Computed values

crystal & symmetry & system & functional & remark & result \\
\hline
Ru4IrNiAl4 & P4mm & (110) facet, 6.2 Å slab & GGA-PBEsol & - & workfunction 4.96 eV \\
Rh5Zn & P4/mmm & (101) facet, 5.2 Å slab & r²SCAN & - & surface formation energy 2.37 J/m^2 \\
Zn4S2SeTe & P-4m2 & oxygen at the sulfur position (O(S)), 1/8 substitution & r²SCAN & - & a-axis lattice constant 3.975 Å; unit-cell parameter c 11.04 Å; ⟨d⟩ from the doped site to its 4 NNs 2.066 Å; volumetric strain based on volume per atom -2.834 % \\
Sr2FeAlO6 & P4/mmm & zinc at the aluminum position (Zn(Al)), 1/4 substitution & r²SCAN & - & max. atomic spin moment ms 2.873 μB \\
Sr2PtSn6 & P-3m1 & (0001) facet, 12.0 Å slab & HSE & doubtful: the cells may differ in a second way, such as a distortion that only some of them made, so their differences needn't come from the stated change & workfunction 4.32 eV \\
Nb4BC7 & P-6m2 & - & DFT-LDA & doubtful: it includes the strain energy of another functional's geometry & enthalpy of formation 0.46 eV/atom \\
eitelite Na2MgC2O6 & - & boron at the carbon position (B(C)), 1/8 substitution & GGA-PBEsol & - & energy of substitution -0.59 eV \\
Au2Al & Pnma & (100) facet, 13.6 Å slab & r²SCAN & doubtful: it includes the strain energy of another functional's geometry & surface formation energy 1.18 J/m^2 \\
SrSnGeO5 & C2/c & neutral Sn vacancy, 32-atom cell & r²SCAN & - & M_tot per cell 4 μB; max. atomic spin moment ms 0.965 μB \\
Ti2Hf2MoC5 & R-3m & neutral vacancy on the hafnium sublattice (V(Hf)), supercell size: 40 atoms & GGA-PBEsol & - & DOS near EF (about ±0.4 eV) 0.293 states/eV per atom \\
SrAgCu & I-4m2 & platinum at the copper position (Pt(Cu)), 1/10 substitution & r²SCAN & - & a-axis lattice constant 4.338 Å; unit-cell parameter c 15.78 Å; ⟨d⟩ from the doped site to its 3 NNs 2.619 Å; volumetric strain based on volume per atom 0.279 % \\
K3H2GeNO3 & P-1 & indium at the germanium position (In(Ge)), 1/4 substitution & GGA-PBEsol & - & energy of substitution 3.98 eV \\
Cd3HgZnS5 & R3m & (11-20) facet, 6.1 Å slab & r²SCAN & - & conduction band minimum below the vacuum level 4.10 eV \\
Y2AuP2O & C2/m & (110) facet, 11.5 Å slab & r²SCAN & - & surface formation energy 1.24 J/m^2 \\
Co8Al & I4/mmm & - & HSE & doubtful: it includes the strain energy of another functional's geometry & enthalpy of formation -0.22 eV/atom \\
4H-Ge & P63/mmc & - & DFT-LDA & doubtful: the k-points may have missed a band edge, or a crossing of bands & theoretical energy gap between occupied and unoccupied states 0.060 eV \\